Calculated properties

rev-vdW-DF2 gives SiH3CH3 adsorbed on Si-terminated RhSi(011) (MnP type, axes b < a < c) carrying 8.8 preadsorbed Cl per nm² (1.58 nm² cell) (remark: this method missed its lab check on clean surfaces; a pose with a barely broken bond is lower; an adsorbed state may be short-lived) an adsorption energy (negative if bound) of -0.26 eV.
optB88-vdW//rev-vdW-DF2 predicts that (CH3)3CNH2 adsorbed on Mo(110) precovered with 5.3 I per nm² (1.12 nm² cell) (remark: the same calculation in rev-vdW-DF2 missed its lab check on clean surfaces) has an adsorption energy (negative if bound) of -0.80 eV and a change in adsorption energy from the clean surface (positive if weaker) of 0.61 eV.
ωB97M-V//r2SCAN+rVV10 gives adsorption system of SiH2Cl2 on hydroxylated ZrO2(001) (monoclinic phase), 7.5 bridging OH nm^-2 (coverage 0.93 per nm², intact) (remark: not checked against measurements; partly dissociated, with a bond stretched by over 18%) an adsorption energy (negative if bound) of -2.06 eV.
r2SCAN+rVV10 gives ZrCl4 adsorbed on low-cristobalite SiO2(101) with a surface Cl density of 4.9 nm⁻² (coverage 0.61 per nm², intact) (remark: not checked against measurements) an adsorption energy (negative if bound) of -0.39 eV.
RPBE//rev-vdW-DF2 gives (CH3)2NNH2 adsorbed on ethylbenzene-precovered Ru(0001) (1.3 PhEt/nm²) (1.59 nm² cell, PhEt: ethylbenzene) (remark: the same calculation in rev-vdW-DF2 missed its lab check on clean surfaces) an adsorption energy (negative if bound) of -0.05 eV.
optB88-vdW//rev-vdW-DF2 gives the (CH3)2NNH2 adsorbate on Rh(111) with an existing adlayer of 1.9 C5H4Me per nm² (1.57 nm² cell) (remark: the same calculation in rev-vdW-DF2 missed its lab check on clean surfaces) an adsorption energy (negative if bound) of -1.36 eV.
rev-vdW-DF2 gives iridium acetylacetonate Ir(acac)3 on iridium (111) precovered with boron at 23.0 atoms/nm² (1.61 nm² cell, acac: acetylacetonate) (remark: this method missed its lab check on clean surfaces; the layer has a lower arrangement that the search missed; the search may have missed a lower arrangement of the layer) an adsorption energy (negative if bound) of -2.00 eV.
RPBE-D3//r2SCAN+rVV10 predicts that O2/InP(100)-(2×2), P dimers with one H apiece (coverage 0.72 per nm², intact) (remark: not checked against measurements; a bond of the surface opens) has an adsorption energy (negative if bound) of -1.07 eV.
rev-vdW-DF2 predicts that Al(CH3)2Cl on Al-terminated RuAl(100) with 5.6 Cl atoms per nm² preadsorbed (1.07 nm² cell) (remark: this method missed its lab check on clean surfaces; the search may have missed a lower arrangement of the layer) has an adsorption energy (negative if bound) of -1.74 eV and a change in adsorption energy from the clean surface (positive if weaker) of 0.03 eV.
optB88-vdW//rev-vdW-DF2 predicts that AlH3(N(CH3)3) adsorbed on Al/Rh-terminated RhAl(110) precovered with 3.0 PF3 per nm² (1.01 nm² cell) (remark: the same calculation in rev-vdW-DF2 missed its lab check on clean surfaces) has an adsorption energy (negative if bound) of -2.95 eV.
HSE06-D3//r2SCAN+rVV10 gives O3 on a GaN(0001) slab with 75% as many F as top Ga atoms (coverage 0.95 per nm², intact) (remark: not checked against measurements; the gap nearly closes, so it's sensitive to the cell and method; the slab has an unscreened polarization field; a bond of the surface opens) an adsorption energy (negative if bound) of -0.21 eV.
r2SCAN+rVV10//rev-vdW-DF2 predicts that NbF5 on Si-terminated NbSi2(10-12) with 5.2 I atoms per nm² preadsorbed (1.53 nm² cell) (remark: the same calculation in rev-vdW-DF2 missed its lab check on clean surfaces) has an adsorption energy (negative if bound) of -0.69 eV.
RPBE//rev-vdW-DF2 gives Cu(Me-amd) adsorbed on Al-terminated θ-CuAl2(001) precovered with 2.2 Me-amd per nm² (1.83 nm² cell, Me-amd: N,N'-dimethylacetamidinate) (remark: the same calculation in rev-vdW-DF2 missed its lab check on clean surfaces; the surface itself rearranges; it may split as it lands; the layer has a lower arrangement that the search missed) an adsorption energy (negative if bound) of -1.99 eV.
optB88-vdW//rev-vdW-DF2 gives Al(CH3)3 adsorbed on Al-terminated Al3Ti(110) precovered with 8.6 CH3 per nm² (1.4 nm² cell) (remark: the same calculation in rev-vdW-DF2 missed its lab check on clean surfaces; the surface itself rearranges; the layer rearranges into a lower form than its reference; an adsorbed state may be short-lived; it may split as it lands; the layer has a lower arrangement that the search missed; the layer is metastable) an adsorption energy (negative if bound) of -0.60 eV.
HSE06-D3//r2SCAN+rVV10 predicts that ZrCp(NMe2)3 adsorbed on bare bixbyite In2O3(111) (coverage 0.56 per nm², intact) (remark: not checked against measurements) has an adsorption energy (negative if bound) of -2.93 eV.
ωB97M-V//r2SCAN+rVV10 predicts that InMe3 adsorbed on AlN(10-10), with one NH2 on each top Al and one H on each top N (coverage 1.08 per nm², intact) (remark: not checked against measurements) has an adsorption energy (negative if bound) of -1.07 eV.
r2SCAN+rVV10//rev-vdW-DF2 predicts that the SiCl3CH3 adsorbate on a Mo/Si-terminated (110) slab of tetragonal MoSi2 (remark: the same calculation in rev-vdW-DF2 missed its lab check) has an adsorption energy (negative if bound) of -1.56 eV and a formation energy (against CH4(g), SiH4(g), HCl(g) and H2(g)) of -4.05 eV.
ωB97M-V//r2SCAN+rVV10 predicts that adsorption system of CF4 on hydroxylated HfO2(001) (monoclinic phase), 7.6 bridging OH nm^-2 (coverage 0.95 per nm², intact) (remark: not checked against measurements) has an adsorption energy (negative if bound) of -0.31 eV.
rev-vdW-DF2 predicts that SiH2I2* on Ni/Si-terminated NiSi(111) bearing 1.3 pre-adsorbed N,N′-diisopropylacetamidinate (iPr-amd) ligands per nm² (1.54 nm² cell, iPr-amd: N,N'-diisopropylacetamidinate) (remark: this method missed its lab check on clean surfaces; an adsorbed state may be short-lived) has an adsorption energy (negative if bound) of -0.63 eV.
HSE06-D3//r2SCAN+rVV10 predicts that Sn(NMe2)4 adsorbed on bare bixbyite Y2O3(111) (coverage 0.52 per nm², intact) (remark: not checked against measurements) has an adsorption energy (negative if bound) of -3.07 eV.
r2SCAN+rVV10//rev-vdW-DF2 predicts that atomic Cl adsorbate on Si-terminated CoSi2(111) with a preadsorbed Cl density of 9.0 per nm² (1.12 nm² cell) (remark: the same calculation in rev-vdW-DF2 missed its lab check on clean surfaces; the surface itself rearranges; the layer rearranges into a higher form than its reference, and a lower one may exist; may include a further rebuilding of the surface) has an adsorption energy (negative if bound) of -2.15 eV and a change in adsorption energy from the clean surface (positive if weaker) of 1.22 eV.
ωB97M-V//r2SCAN+rVV10 gives MeOH adsorbed on Si(100)-(2×1), with one Br on each dimer atom (coverage 0.85 per nm², intact) (remark: not checked against measurements) an adsorption energy (negative if bound) of -0.26 eV.
optB88-vdW//rev-vdW-DF2 gives SiHCl3 coadsorbed with a pre-existing acetylacetonate adlayer (2.6 acac per nm²) on a Co/Si-terminated CoSi(100) slab (1.56 nm² cell, acac: acetylacetonate) (remark: the same calculation in rev-vdW-DF2 missed its lab check on clean surfaces) an adsorption energy (negative if bound) of -0.70 eV.
rev-vdW-DF2//r2SCAN+rVV10 gives aniline adsorbed on GaAs(110), with one OH on each top Ga and one H on each top As (coverage 0.74 per nm², intact) (remark: not checked against measurements; the clean slab may have lower forms; a bond of the surface opens) an adsorption energy (negative if bound) of -0.72 eV.